First-principles data

## decomposition of adsorbed Mo(PF3)4 to adsorbed Mo(PF3)3 and PF3 over the Mo/N-terminated (001) surface of β-Mo2N
harmonic transition-state theory on optB88-vdW//rev-vdW-DF2 results
remark: the same calculation in rev-vdW-DF2 missed its lab check on barriers
lg(k_fwd/s⁻¹) at 200 °C: 12.5
lg(k_fwd/s⁻¹) at 300 °C: 12.6
lg(k_fwd/s⁻¹) at 400 °C: 12.7
lg(k_rev/s⁻¹) at 300 °C, site-normalised, unit coverages: 10.9

## In-Ga-Zn oxide (amorphous, 3:2:1 metal atomic ratio), O atom (bonded to 2 In and 2 Ga; 3.23 Å from the defect) at an O vacancy (charge 0; the missing O was bonded to 1 In, 2 Ga and 1 Zn; nearest metals Ga at 1.8 Å, In at 1.8 Å, Zn at 2.5 Å, Ga at 2.5 Å and Ga at 3.5 Å)
LAK on r2SCAN geometries results
remark: such values missed their lab check; a learned potential made the glass
¹⁷O quadrupolar coupling constant C_Q: 2.81 MHz

## Be on Ta's site in amorphous Ta50N32O18, mean over sites
PBEsol on r2SCAN geometries results
remark: not checked against measurements; a learned potential made the glass; only 1 site gave a value; sites were chosen for an easy hop of the host's atom
impurity–vacancy binding energy with a neighboring V_Ta (positive values mean attraction): 0.46 eV
Q − Q_self for the vacancy hop, with Ta as the self-diffusing atom (barrier difference less binding): -1.62 eV

## InN(0001) surface with spectator H adatoms away from the reaction site, reaction SiH2Cl2(g) + NH2* → NH(SiH2Cl)* + HCl(g) (exchange with a surface group; the two bonds swap partners) at a surface In atom, H on 3 of every 4 surface atoms, including a neighbouring In, 1.30 nm² slab cell
RPBE//r2SCAN+rVV10 results
remark: not checked against measurements; the surface rearranged as it relaxed
energy of adsorption before reaction, with negative values for bound states: 0.17 eV
E(separated products) − E(separated reactants): 0.53 eV
energy of reaction from isolated reactants to adsorbed products, before any product desorbs: 0.60 eV
ΔE_des of the gaseous product: -0.07 eV

## Mo atom dissolved interstitially in amorphous Y2O3, total charge 0, sample mean over the set of cells
r²SCAN results
remark: a learned potential made the glass; a saddle is unconfirmed
QTAIM charge of Mo at the transition state of migration: 0.51 e
total spin magnetic moment at the top of the migration barrier: 2 μB
nearest-neighbor distance of Mo at the transition state of migration: 2.12 angstrom
strain energy of the amorphous host at the migration saddle point: 1.04 eV

## diamond-cubic germanium, substitutional Sn impurity paired with a substitutional As impurity, at the measured lattice, charge +1, atom: As with 3 Ge at 2.48 Å and 1 Sn at 2.63 Å, part of the defect
r²SCAN results
ground-state q_Bader(As): -0.49 e

## the reaction NH3* + O* → NH2* + OH* on Rh(111) precovered with 11.9 O per nm², 1.01 nm² cell
rev-vdW-DF2 results
d(N–H) at the transition state for the bond being cleaved: 2.19 angstrom
forming H-O bond distance at the TS: 0.99 angstrom
modulus of the imaginary harmonic frequency of the transition structure on a rigid slab: 159 cm-1
net charge on the adsorbate at the saddle point (Bader partitioning): -0.51 e
zero-point energy contribution to the forward activation barrier: -0.07 eV

## CH3C(CH2)(CH3)NH2* + O* -> CH3C(CH)(CH3)NH2* + OH* on W (110)
harmonic transition-state theory on optB88-vdW//rev-vdW-DF2 results
remark: the same calculation in rev-vdW-DF2 missed its lab check on barriers
common logarithm of the rate constant of the forward reaction in s⁻¹ per site, at 200 °C and unit coverages: -0.5
common logarithm of the rate constant of the forward reaction in s⁻¹ per site, at 300 °C and unit coverages: 1.9
common logarithm of the rate constant of the forward reaction in s⁻¹ per site, at 400 °C and unit coverages: 3.6
lg(k_rev/s⁻¹) at 300 °C, site-normalised, unit coverages: 6.9

## an extra Rh atom in amorphous Zn2SiO4, charge 0, mean over cells' lowest sites
HSE06 on r2SCAN geometries results
remark: not checked against measurements; a learned potential made the glass; the glass settled further in some cells
solution energy relative to an isolated Rh atom: -2.07 eV

## antipolar orthorhombic (Pbca) ZrO2 with Y on 12.5% of the cation sites and compensating vacancies on 3.12% of the O sites, clamped to the polar phase's (001) plane at -2% biaxial strain, in its own lowest orientation, one quasi-random Zr28Y4O62 cell
r²SCAN results
remark: not checked against measurements
pseudocubic lattice parameter, shortest axis: 5.010 angstrom
intermediate pseudo-cubic cell parameter: 5.192 angstrom
longest cell edge in the pseudocubic setting: 5.309 angstrom

## gaseous BCl2(iPr-amd), name: dichloro(N,N'-diisopropylacetamidinato)borane
ωB97X-D3(BJ) results
r(B-Cl) (center to ligand): 1.826 angstrom
r(B-N) (center to ligand): 1.577 angstrom
angle subtended at B by two Cl atoms: 113 degrees
minimum Cl-B-N angle: 114 degrees
largest Cl–B–N bond angle: 115 degrees
angle subtended at B by two N atoms: 82 degrees

## reaction W((CH3)3CN)2(N(CH3)2)2(g) + 3 SiH2Cl2(g) → WSi2(s) + 2 CH3C(CH2)CH3(g) + 2 CH3NCH2(g) + SiCl2(g) + 4 HCl(g) + 2 NH3(g)
RPBE//rev-vdW-DF2 results
remark: this method missed its lab check, putting depositions too far uphill
ΔEel for the reaction: 4.65 eV
reaction free energy at 200 °C with each gas at 1 bar: -0.55 eV
reaction free energy at 300 °C with each gas at 1 bar: -1.57 eV
reaction free energy at 400 °C with each gas at 1 bar: -2.58 eV

## Mg replacing Hf in the Mo(110)/m-HfO2(010)/Mo(110) MIM stack, N = 9.4×10¹³ cm⁻², 2.8 Å from the electrode's outermost plane at interface 1, site with 1 Mo and 5 O bonds
HSE results
remark: one site in one model; includes another atom's leaving its site
defect-induced gain in Bader electrons of the electrode: -0.71
QTAIM atomic charge of Mg: 1.72 e

## (101) surface of α-cristobalite SiO2 with 4.9 Q³ silanols/nm², band of the O-H stretch of hydrogen-bonded OH bonded to Si (mixed with the O-H stretch of hydrogen-bonded OH bonded to Ge; the lower in wavenumber of 2 such; one mode per cell) at the reacting site before the step Ge-O-H* + Hf(NMe2)4 → Ge-O-Hf(NMe2)3* + HNMe2 (earlier: GeCl4 binds at O-H and loses Cl as HCl, then H2O replaces the grafted group's Cl with OH, releasing HCl (three times)), A_cell = 1.6 nm²
r2SCAN+rVV10 results
remark: not checked against measurements
surface-normal component of the infrared intensity per cell: 97 km/mol

## AlH3(N(CH3)3) adsorbed on Al/Ir-terminated IrAl(110) precovered with 9.8 F per nm², lateral cell area: 1.02 nm²
RPBE//rev-vdW-DF2 results
remark: the same calculation in rev-vdW-DF2 missed its lab check on clean surfaces; the surface itself rearranges; a bond is so stretched that an adsorbate may be little more than its pieces; the layer rearranges into a lower form than its reference; it may split as it lands; the layer has a lower arrangement that the search missed; the search may have missed a lower arrangement of the layer; may include a further rebuilding of the surface
energy of adsorption (negative = exothermic): -3.78 eV

## a single Pd adatom on Al(111)
GGA-PBEsol results
remark: the same calculation in r2SCAN+rVV10 missed its lab check on barriers
Ed (hopping, easiest direction): 0.036 eV

## gaseous SeCl(NH2), name: amidochloroselenium
binary-encounter-Bethe (BEB) theory on G0W0 levels//ωB97X-D3(BJ) results
remark: not checked against measurements
ionization rate constant Kiz for Maxwellian electrons at Te = 2 eV: 4.1e-16 m³/s
ionization rate constant Kiz for Maxwellian electrons at Te = 3 eV: 3e-15 m³/s
ionization rate constant Kiz for Maxwellian electrons at Te = 5 eV: 1.8e-14 m³/s
ionization rate constant Kiz for Maxwellian electrons at Te = 10 eV: 8.3e-14 m³/s

## Ga2O3(010) (β phase) after fluorination, 2.9 terminal and 8.7 bridging F atoms per nm², reacted HfCl4 (split into Cl3Hf (on F and Ga) and Cl (on Ga)), coverage = 0.73/nm2
r2SCAN on r2SCAN+rVV10 geometries results
remark: the surface is metastable, as it has a lower form; other products may be lower
ΔE_vac (adsorbate-covered minus adsorbate-free surface): -0.03 eV

## monoclinic HfO2(-111), initially bare, with O replaced by S at 6.9 per nm², recoil ejection of Hf from the surface, primary knock-on atom Hf, 1.21 Å deeper than the outermost atom, 5 Hf–S bonds to the slab, directed along the normal toward vacuum, 1.31 nm² cell, 0 K
r²SCAN results
remark: not checked against measurements
energy cost of removing a neutral hafnium atom with all atomic positions fixed: 16.43 eV

## single Ni adatom at a close-packed step of fcc Co(100)
transition-state theory on r2SCAN+rVV10 with RPBE's prefactor results
remark: this method missed its lab check on barriers; the prefactor is assumed, and may be tenfold off
frequency per pathway of exchange descent at the step edge at 25 °C: 110 s⁻¹
frequency per pathway of exchange descent at the step edge at 100 °C: 14000 s⁻¹
frequency per pathway of exchange descent at the step edge at 250 °C: 3.4e+06 s⁻¹
frequency per pathway of exchange descent at the step edge at 400 °C: 7.2e+07 s⁻¹

## MoSi2 (I4/mmm), cleavage through a sheet of In on Si sites in the (001) plane, C11b structure, 2.44 In per nm² or 1 per 4 primitive cells of the plane, neutral cell, cut between atomic planes 1.33 Å apart, with Si outermost on both sides
r²SCAN results
remark: not checked against measurements
change in relaxed cleavage energy per indium atom (energy of segregation from the crystal to the cleaved surface, negative means embrittlement): -2.44 eV
relative change in relaxed cleavage energy compared with the pristine crystal: -19.3 %
Griffith work of fracture after relaxation (both fracture surfaces together): 3.98 J/m2

## zinc-blende gallium(III) arsenide (No. 216), Au in an interstitial position, net charge +1 per defect, number density 1 x 10^20/cm^3, scattering by free charge carriers excluded
HSE06 (partly with r2SCAN force constants) + T-matrix and Boltzmann transport results
remark: the same calculation in r2SCAN missed its lab check on dopants that give free carriers; the defect's scattering is probably a little low; rough, as an atom is too loosely held to be harmonic
defect contribution to the mean phonon scattering rate at 0.5 THz: 0.20 ns⁻¹
defect contribution to the mean phonon scattering rate at 1 THz: 89 ns⁻¹
defect contribution to the mean phonon scattering rate at 1.5 THz: 69 ns⁻¹
defect contribution to the mean phonon scattering rate at 2 THz: 66 ns⁻¹
defect contribution to the mean phonon scattering rate at 3 THz: 74 ns⁻¹
defect contribution to the mean phonon scattering rate at 4 THz: 82 ns⁻¹

## one additional F atom incorporated in an amorphous Ti42Si8N50 matrix, ensemble average over cells, strongest binding site half occupied when equilibrated with ideal F2 gas
RPBE on rescaled r2SCAN geometries results
remark: not checked against measurements; a most stable site has a host atom moved to another place, and a lower one may have been missed; a learned potential made the glass
base-10 logarithm of the gas pressure in bar at 25 °C: -132.3
base-10 logarithm of the gas pressure in bar at 100 °C: -104.0
base-10 logarithm of the gas pressure in bar at 400 °C: -54.0

## clean Ge(001)-(2×1) with a top layer of Si, reaction BH3(g) → BH2* + H* (dissociative adsorption) at the two atoms of one dimer (bare Si and bare Si), lateral cell area of 2.56 nm²
RPBE//r2SCAN+rVV10 results
remark: r2SCAN+rVV10 missed its lab check on barriers; a higher saddle may lie on the way; the saddle covers only a later part of the step; the saddle covers only part of the step
energy barrier of the reverse step: 0.04 eV